First-principles data

DFT-PBEsol predicts that YCo3Ni2 (P6/mmm) has a spin polarization P close to the Fermi level of -55.44 % and a max. atomic spin moment ms of 1.452 Bohr magnetons. DFT-PBEsol predicts that CoNiSn (Cmcm) has a spin polarization P close to the Fermi level of -42.45 % and a max. atomic spin moment ms of 0.883 Bohr magnetons. rev-vdW-DF2 predicts that HfTiI5Br (Amm2) (2/2 SL) (remark: doubtful: the k-mesh, or the interpolation on it, may be too coarse) has a spin polarization P close to the Fermi level of 46.25 % and a max. atomic spin moment ms of 0.441 Bohr magnetons. DFT (LDA) predicts that an ultrathin sheet of Mn2Ga2Se5 (remark: not the ground state; doubtful) has a spin polarization P close to the Fermi level of -4.69 %. DFT-PBEsol predicts that BaEuZn4Si3Ge (Amm2) (1/1 SL) has a spin polarization P close to the Fermi level of 57.50 % and a max. atomic spin moment ms of 6.807 Bohr magnetons. r²SCAN+D3(BJ) gives ordered Hf0.5Ti0.5Cl3 (P-31m) (remark: doubtful: the k-mesh, or the interpolation on it, may be too coarse) a spin polarization P close to the Fermi level of 69.47 % and a max. atomic spin moment ms of 0.589 Bohr magnetons. DFT (LDA) predicts that full-Heusler MnFe2Si (remark: doubtful: the average over energy may be far from the value at the Fermi level itself, and can even change the other way) has a spin polarization P close to the Fermi level of 77.92 %. DFT-PBEsol gives Y2FeAg (P4/mmm) (remark: doubtful) a spin polarization P close to the Fermi level of -30.20 %. DFT-PBEsol gives BaCo3Pb2 (P6/mmm) (remark: doubtful) a spin polarization P close to the Fermi level of -32.45 % and a max. atomic spin moment ms of 0.336 Bohr magnetons. DFT-PBEsol predicts that FeCo4Pd3 (I4/mmm) has a spin polarization P close to the Fermi level of -63.64 %. EV93 predicts that HfTiBr3Cl3 (P31m) (1/1 SL) (remark: doubtful: the k-mesh, or the interpolation on it, may be too coarse) has a spin polarization P close to the Fermi level of 62.44 % and a max. atomic spin moment ms of 0.554 Bohr magnetons. DFT-PBEsol gives Mn2Fe4SnSi (P4/mmm) (1/1 SL) (remark: doubtful: the average over energy may be far from the value at the Fermi level itself, and can even change the other way) a spin polarization P close to the Fermi level of 61.88 %. DFT-r2SCAN gives Ti3Pb (Pm-3n) a spin polarization P close to the Fermi level of -1.87 % and a max. atomic spin moment ms of 0.921 Bohr magnetons. DFT-PBEsol predicts that NaLiTiCrSe4 (P2) (2/2 SL) has a spin polarization P close to the Fermi level of 58.95 % and a max. atomic spin moment ms of 2.924 Bohr magnetons. optB86b-vdW gives Hg2CuTi-type Mn2CoGe (remark: doubtful: the average over energy may be far from the value at the Fermi level itself, and can even change the other way) a spin polarization P close to the Fermi level of 63.06 %. TM gives Nd2MnReGe2 (P-4m2) (1/1 SL) a spin polarization P close to the Fermi level of 34.42 % and a max. atomic spin moment ms of 3.113 Bohr magnetons.